Calculations on NaCl(100) [Fm-3m] on a CuSbS2(001) [Pnma] substrate with r2SCAN+rVV10 with HSE06 band edges yield a valence offset (film less substrate) of -2.49 eV and a conduction offset (film less substrate) of 2.56 eV. Calculations on NaCl(100) [Fm-3m] on a MgAs4(100) [P41212] substrate, coincidence cell 3 with r2SCAN+rVV10 with HSE06 band edges yield a valence offset (film less substrate) of -2.95 eV and a conduction offset (film less substrate) of 2.33 eV. Calculations on Fm-3m NaF(100) on P4/mmm K2PtCl4(111), fit 2 with r2SCAN+rVV10 with HSE06 band edges yield a valence offset (film less substrate) of -2.71 eV and a conduction offset (film less substrate) of 3.05 eV. Calculations on AlAs(110) [F-43m] on a ZnAl2O4(110) [Fd-3m] substrate with r2SCAN+rVV10 with HSE06 band edges yield a valence offset (film less substrate) of 3.19 eV and a conduction offset (film less substrate) of -0.871 eV. With r2SCAN+rVV10 with HSE06 band edges, we obtain for KF(100) [Fm-3m] on a Sb2S3(100) [Pnma] substrate, coincidence cell 2 a valence offset (film less substrate) of -2.85 eV and a conduction offset (film less substrate) of 3.76 eV. With r2SCAN+rVV10 with HSE06 band edges, we obtain for P-3m1 La2O2S(0001) on P63/m LaBr3(10-10) a valence offset (film less substrate) of 2.14 eV and a conduction offset (film less substrate) of 1.82 eV. Calculations on ScF3(100) [Pm-3m] on a BiOCl(001) [P4/nmm] substrate with r2SCAN+rVV10 with HSE06 band edges yield a valence offset (film less substrate) of -2.92 eV and a conduction offset (film less substrate) of 2.51 eV. With r2SCAN+rVV10 with HSE06 band edges, we obtain for CaSe(100) [Fm-3m] on a ZrOS(100) [P213] substrate a valence offset (film less substrate) of 0.882 eV and a conduction offset (film less substrate) of 0.247 eV. Calculations on I41/amd ScPO4(100) on Fm-3m PbS(110) with r2SCAN+rVV10 with HSE06 band edges yield a valence offset (film less substrate) of -3.76 eV and a conduction offset (film less substrate) of 2.51 eV. With r2SCAN+rVV10 with HSE06 band edges, we obtain for SnO(001) [P4/nmm] on a Ho2O3(100) [Ia-3] substrate (remark: 4f levels left out) a valence offset (film less substrate) of 3.73 eV and a conduction offset (film less substrate) of -1.57 eV. Calculations on NaBr(100) [Fm-3m] on a WSe2(0001) [P63/mmc] substrate with r2SCAN+rVV10 with HSE06 band edges yield a valence offset (film less substrate) of -1.76 eV and a conduction offset (film less substrate) of 2.16 eV. Calculations on CaS(100) [Fm-3m] on a SrN2O6(100) [Pa-3] substrate with r2SCAN+rVV10 with HSE06 band edges yield a valence offset (film less substrate) of 4.40 eV and a conduction offset (film less substrate) of 2.02 eV.